Calculated properties

Calculations on HAlO2 (Pa-3) (+0.8% uniaxial strain along [001]) with SCAN yield a mean electron mass of 0.38 electron masses.

With rev-vdW-DF2, we obtain for Si2O3H2 (R-3, rhombohedral) (under uniaxial strain of -1.2% in the [0001] direction) a mean electron mass of 1.18 electron masses.

Calculations on Mn2BiBr (P3m1, trigonal) with PBE yield a mean electron mass of 0.36 electron masses.

With PBE, we obtain for ScLuTa2O8 (P2, monoclinic) (remark: doubtful) a mean electron mass of 1.96 electron masses.

Calculations on Zn4S3Te (Cm, monoclinic) (external pressure of 8 GPa) with PBE yield a mean electron mass of 0.18 electron masses.

With LDA, we obtain for CdHgI4 (C2/m) a mean electron mass of 0.35 electron masses.

Calculations on ZnHgS2 (P-4m2) (on the lattice of CdHgS2) with PBEsol (remark: doubtful: the gap is so narrow that the bands may be inverted) yield a mean electron mass of 0.04 electron masses.

Calculations on NaLiAl2O4 (Pc, monoclinic) (-2% isotropic strain within the (100) plane) with PBE yield a mean electron mass of 0.45 electron masses.